1. InAlO3 (space group R32), on the lattice of InGaO3: HSEsol calculated smallest direct gap 3.588 eV
2. tetragonal ZrTi<sub>3</sub>O<sub>8</sub> (space group #115): DFT-PBEsol calculated smallest direct gap 2.233 eV
3. tetragonal ZrSiO<sub>4</sub> (space group #125), +4.5% [100]/[001] shear strain: MACE-MPA-0+D3(BJ) (machine-learned potential) energy relative to the unstrained cell 5.852 meV/atom, shear stress 4.192 GPa
4. monoclinic FeWSn<sub>2</sub> (space group #4), +2.4% equibiaxial strain in (010): PET-OMat-S (machine-learned potential) energy relative to the unstrained cell 10.98 meV/atom, mean in-plane stress, positive in tension 3.918 GPa
5. Fe2CoPt3Ni2 (space group Pmm2), +6.75% shear strain between [001] and [010]: AM05 density of states within about 0.2 eV of the Fermi level 0.747 states/eV per atom, spin polarisation near the Fermi level -47.80 %, largest spin moment on one atom 3.027 μB
6. orthorhombic PbSe (space group #63): rev-vdW-DF2 calculated band gap 0.72 eV [experimental value: PbSe (cubic, Fm-3m): band gap 0.28 eV]
7. orthorhombic Ti<sub>4</sub>CN<sub>3</sub> (space group #65), -2% equibiaxial strain in (001): DFT-r2SCAN density of states within about 0.2 eV of the Fermi level 0.351 states/eV per atom, energy relative to the unstrained cell 16.03 meV/atom, mean in-plane stress, positive in tension -13.26 GPa
8. orthorhombic CaCdAsI (space group #25): DFT-PBEsol density 3.949 g/cm³, mean distance to the nearest neighbour 2.745 Å, lattice constant a 4.586 Å, lattice constant b 4.878 Å, lattice constant c 6.660 Å, mean distance from the Cd site to its 2 nearest neighbours 2.541 Å